At the DFT-HSE06 level, the complex formed by a tungsten-on-hafnium substitution and an oxygen-site vacancy (WHf–VO) in monoclinic hafnium oxide (P21/c) (charge +1, spin 1/2, on the O site with 4 Hf at a mean 2.20 Å, about C1 symmetry, nucleus: Hf with 6 O at 2.00 to 2.23 Å, 3.48 Å from the atom with the most spin) (remark: hardly checked against measurements for such a metal; the isotropic part lacks core polarization) shows a ¹⁷⁷Hf principal hyperfine coupling constant (smallest in magnitude) of -10.3 MHz, a hafnium-177 hyperfine interaction tensor eigenvalue with the middle absolute value of -11.4 MHz and a ¹⁷⁷Hf A-tensor eigenvalue of largest magnitude of -13.9 MHz.

At the DFT-r2SCAN level, Y on La's site next to a vacancy of La in hexagonal La2O3 (P-3m1) (charge -3) shows a 2-atom average of the O net atomic charge (Bader) at 3.8 Å from the defect center of -1.42 e, a 2-atom average of the O net atomic charge (Bader) at 4.0 Å from the defect center of -1.42 e, a net atomic charge from Bader analysis for one O atom 4.4 Å from the center of the defect of -1.46 e, a net atomic charge from Bader analysis for one O atom 4.9 Å from the center of the defect of -1.42 e, a net atomic charge from Bader analysis for one O atom 5.2 Å from the center of the defect of -1.37 e and a net atomic charge from Bader analysis for one La atom 6.1 Å from the center of the defect of 2.07 e.

According to r²SCAN+rVV10, calcium- and titanium-codoped wurtzite AlN, with 8.33% and 8.33% of cation sites occupied, respectively ((0001) thin film, in-plane biaxial strain +2%, one Al40Ca4Ti4N48 quasirandom supercell, homogeneous ferroelectric switching along the path through the planar h-BN-like configuration) has a mean anion–cation relative displacement of 1.062 angstrom and an effective anion charge averaged over the switching path of -3.08 e.

At the rev-vdW-DF2 level, Re_4/1T-HfS2 (monolayer) (putative global minimum, unreacted with the surface) (remark: the same calculation in r2SCAN+rVV10 missed its lab check; rests on an intact structure that is metastable against reacting with the surface; a cluster reacted with the surface in this method; the flat form isn't level) shows a binding energy per atom relative to isolated adatoms (positive = bound) of 0.69 eV, a per-atom energy with the bulk metal as zero of 3.11 eV, an E_b = (E_slab + n E_atom − E_cluster/slab)/n of 4.97 eV and a reaction energy for dissociation into adsorbed fragments of 2 and 2 atoms of 3.75 eV.

According to r²SCAN with a full core hole, an O atom (neighbours Ga at 1.83 Å (which has 5 O), Ga at 1.93 Å (6 O), Zn at 2.10 Å (4 O), Ga at 2.12 Å (5 O); 3.88 Å from the defect) at an O vacancy (charge +2; the missing O was bonded to 1 In, 1 Ga and 1 Zn; nearest metals Zn at 2.2 Å, In at 2.4 Å, Ga at 2.7 Å, Ga at 3.2 Å and Ga at 3.8 Å) in amorphous indium gallium zinc oxide with an atomic ratio of In:Ga:Zn = 1:4:1 (remark: such values missed their lab check; a learned potential made the glass) has a shift in the O K-edge absorption threshold with respect to the same atom without the defect of 0.23 eV and a centre-of-gravity shift of the O K-edge absorption spectrum with respect to the same atom in the defect-free cell of 0.16 eV.

According to PBEsol at r²SCAN's lattice, O on C's site next to Ti on Si's site in 4H-SiC (P63mc) (4H polytype, charge -1, Cs symmetry, local vibrational mode: the only one, in a phonon gap) (remark: its lab check passed, but had no case like this) has a vibrational frequency in the harmonic approximation of 625 cm⁻¹.

At the HSE06 (partly with r²SCAN force constants) + T-matrix and Boltzmann transport level, an aluminum-on-zinc substitution (AlZn) in zincblende zinc telluride (q = +1, without phonon-carrier scattering) (remark: the same calculation in r2SCAN missed its lab check on dopants that give free carriers; the defect's scattering is probably a little low) shows a lattice contribution to the thermal conductivity at 300 K with 1 × 10¹⁷ defects per cm³ of 17.9 W/(m K), a phonon thermal conductivity at 300 K and a defect density of 1 × 10¹⁸ cm⁻³ of 17.9 W/(m K), a lattice thermal conductivity at 300 K for a defect concentration of 1 × 10¹⁹ cm⁻³ of 17.7 W/(m K), a κ_ph (T = 300 K, N_def = 1 × 10²⁰ cm⁻³) of 16.1 W/(m K) and a k_L (300 K, defect conc. 1e21 cm⁻³) of 10.3 W/(m K).

At the LAK on r²SCAN geometries level, an O atom (bonded to 1 In and 2 Ga; 2.89 Å from the defect) at an O vacancy with one H 2.5 Å away (charge -1; as H on metal; the missing O was bonded to 3 In; the metals nearest to the vacant site are In at 1.6 Å, In at 1.9 Å, In at 2.2 Å, Ga at 3.2 Å and In at 3.5 Å) in amorphous In-Ga oxide (In:Ga = 1:1) (remark: such values missed their lab check; a learned potential made the glass; metals trap two of the electrons, and in HSE06 such forms are almost never as stable as charge +1) shows a ¹⁷O quadrupole coupling constant (C_Q) of 5.64 MHz.

At the r²SCAN with a full core hole level, an O atom (neighbours Ga at 1.85 Å (which has 5 O), Ga at 1.85 Å (4 O), Zn at 2.08 Å (4 O)) in amorphous InGaZnO4 of low density (4.75 g/cm³) (defect-free, quenched sample 6, 1 eV broadening, energy scale calibrated to ZnO's measured peak) (remark: such values missed their lab check; a learned potential made the glass) shows an onset energy of the oxygen K-edge NEXAFS spectrum at the 0.25 Mb level of 532.33 eV, a center of mass of the O K-edge XAS spectrum between 528 and 548 eV of 538.74 eV, an O K-edge NEXAFS peak position (1st of 2) of 534.7 eV and an O K-edge absorption peak energy (2nd of 2 peaks) of 545.5 eV.

According to DFT-r2SCAN, an O atom (bonded to 3 In and 1 Zn at 2.07 to 2.19 Å) in amorphous indium gallium zinc oxide with an atomic ratio of In:Ga:Zn = 4:1:1 (sample 5, generated by quenching, no defect introduced) (remark: such values missed their lab check; a learned potential made the glass; the sign means little, as η is near 1) has a ¹⁷O quadrupole coupling constant (C_Q) of 1.94 MHz and an asymmetry parameter of the nuclear quadrupole interaction of 0.95.

At the DFT-r2SCAN level, a Zn atom (bonded to 4 O; to 5 O without the defect; 2.30 Å from the defect) at an O vacancy with one H 2.9 Å away (charge -1; as H on metal; the missing O was bonded to 2 In, 1 Ga and 1 Zn; the metals nearest to the vacant site are Ga at 1.6 Å, In at 1.9 Å, Zn at 2.3 Å, In at 2.3 Å and Zn at 3.0 Å) in amorphous indium gallium zinc oxide with an atomic ratio of In:Ga:Zn = 2:1:1 (remark: such values missed their lab check; a learned potential made the glass; it may ionize in a larger cell; metals trap two of the electrons, and in HSE06 such forms are almost never as stable as charge +1) shows a ⁶⁷Zn quadrupolar coupling constant C_Q of -14.1 MHz and an asymmetry parameter of the nuclear quadrupole interaction of 0.04.

According to DFT-PBEsol, the band of the antisymmetric C-H stretch of CH3 bonded to C (4 modes per cell) at the reacting site after the step O-H* + SiMe3(NEt2) → O-SiMe2(NEt2)* + CH4 on α-cristobalite SiO2(101) with 4.9 single silanols per nm² (1.6 nm² cell) (remark: not checked against measurements; the product may have lower forms) has an infrared intensity per cell for polarization perpendicular to the surface of 11 km/mol.